DFT results

Calculations on Ga$_{7}$Zn$_{3}$ (space group No. 12) with r²SCAN yield a formation energy per atom of 0.12 eV atom⁻¹.

Calculations on the cesium thallium silver iodide CsTlAg2I4 (space group I222) with r2SCAN+rVV10 yield a formation energy per atom of -0.70 eV atom⁻¹.

Calculations on HfPdAg (space group C2/m) with r²SCAN yield a formation energy per atom of -0.49 eV atom⁻¹.

Calculations on PuLa$_{3}$O$_{7}$ (space group No. 63) with r²SCAN yield a formation energy per atom of -3.60 eV atom⁻¹.